## V2InSn3 in Cmmm
r2SCAN results
magnetic moment: 0.00 Bohr magnetons per atom

## ZrNi4Ag in F-43m
r2SCAN results
volume per atom: 13.0 Å³/atom

## Cr2Pt4Si in I4/mmm
r2SCAN results
shear modulus: 85 GPa
Young modulus: 224 GPa

## In2Hf2(Se2)(P2Se6)Se4 in P-1
r2SCAN+rVV10 results
computed band gap: 0.92 eV

## V5CrGa3N3(01-12) surface in P3m1
r2SCAN results
surface formation energy: 1.65 J/m2

## Bi2B6O9 in P321
HSE06 results
computed direct gap Eg^dir: 1.09 eV

## Mg4InPSe4 in P3m1
r2SCAN+rVV10 results
theoretical density: 3.58 g/cm3
formation energy with respect to competing phases: 25 meV atom⁻¹
cohesive energy per atom: 3.65 eV/atom
N(EF): 0.02 per eV per atom

## Mn2Fe3Ge3(1 0 0) surface in Cmcm
r2SCAN results
E_vac − EF: 4.89 eV

## CuAu2GeP2 in P-1
r2SCAN+rVV10 results
volume per atom: 17.8 Å³/atom

## La5Mo2O12 in C2
r2SCAN+U results
K0: 136 GPa

## NiSO4 in Pnma
r2SCAN+U results
theoretical density: 3.89 g/cm3
formation energy with respect to competing phases: 8 meV atom⁻¹
observed: NiSO4 (orthorhombic, Cmcm): density = 4.01 g/cm³ (298 K)

## Lu4FeSbO10 in Pm
r2SCAN+U results
largest atomic magnetic moment: 3.87 μ_B
Js: 0.00 T
energy advantage of parallel spin alignment over the best alternative arrangement: -129 meV per magnetic atom

## Zr2Mn3Bi in P63/mmc
r2SCAN results
formation energy from the elements: -0.16 eV/atom

## Ti3Si in Cmcm
r2SCAN results
magnetic moment: 0.00 Bohr magnetons per atom

## CoGeS3 in I41/amd
r2SCAN results
theoretical density: 3.42 g/cm3
formation energy with respect to competing phases: 257 meV atom⁻¹
cohesive energy per atom: 3.70 eV/atom
N(EF): 0.39 per eV per atom

## Mn2IrPd2Cu in P4/mmm
r2SCAN results
theoretical density: 11.52 g/cm3
formation energy with respect to competing phases: 145 meV atom⁻¹
cohesive energy per atom: 4.53 eV/atom
N(EF): 0.52 per eV per atom

## MnCo3Ni4Ge4 in P-3m1
r2SCAN results
K0: 171 GPa

## Mn4Co4Ni in P-3m1
r2SCAN results
shear modulus: 58 GPa
Young modulus: 154 GPa

## BaInNb2N5 in Pna21
r2SCAN results
theoretical density: 5.07 g/cm3
formation energy with respect to competing phases: 61 meV atom⁻¹
cohesive energy per atom: 5.47 eV/atom

## Ni2Pd5Cu4Au in P4/mmm
PBEsol results
shear modulus: 58 GPa
Young modulus: 158 GPa

## NiCu2 in Immm
r2SCAN results
shear modulus: 70 GPa
Young modulus: 186 GPa

## Ca2SiO4 in P-42m
DD-r2SCANH results
Eg^dir − Eg (DD-r2SCANH): 0.03 eV

## CoSnWO6 in P-1
r2SCAN+U+rVV10 results
largest atomic magnetic moment: 2.61 μ_B
Js: 0.00 T
energy advantage of parallel spin alignment over the best alternative arrangement: -5 meV per magnetic atom

## ZrFeSi in Pnma, spin-unpolarized
r2SCAN results
theoretical density: 6.58 g/cm3
cohesive energy per atom: 5.63 eV/atom
N(EF): 0.325 per eV per atom